Computed values

- MgCd₂S₃ [I-4m2], As_S center (next to 4 Cd), substituted fraction x = 1/15: PBEsol0 (remark: doubtful) calculated widest DOS gap near the Fermi level EF 1.415 eV